{"compound": "K3Nd2AcTe6", "space_group": "C2/m", "method": "r2SCAN+rVV10", "ΔHf [eV atom⁻¹]": -1.70}